First-principles data

| crystal | space group | method | remark | result |
|---|---|---|---|---|
| Cu2Ta | I4/mmm, #139 | HSE | without LO-TO splitting | highest optical phonon frequency at Γ 217 cm^-1 |
| Ga2InAg3Se6 | I-4, #82 | HSE | - | unit-cell parameter a 6.071 Å; c-axis length 34.07 Å; mass per unit volume 5.563 g/cc; ⟨d_NN⟩ 2.501 Å |